Simulation summary

methylated a-SiO₂ (SiOCH model) with 2.8 Si-CH₃ and 1.4 OH per nm², reaction O-H* + CoCp(CO)2 → O-Co(CO)2* + CpH (CoCp(CO)2 = dicarbonyl(cyclopentadienyl)cobalt) at a full inhibitor layer of bis(dimethylamino)dimethylsilane (bound by SiMe2(NMe2)2 + H* → SiC4H12N* + C2H7N; 0.7 per nm²), 1.45 nm² supercell, gas pressure 10 Pa by transition-state theory on optB88-vdW//r²SCAN+rVV10 (remark: not checked against measurements; one patch of a glass that a learned potential made; the slab may have a lower form; with estimated vibrations) -> log10(net TOF / s⁻¹) at 150 °C, without competing reactions -16.5, log10(net TOF / s⁻¹) at 250 °C, without competing reactions -12.6, log10(net TOF / s⁻¹) at 350 °C, without competing reactions -10.2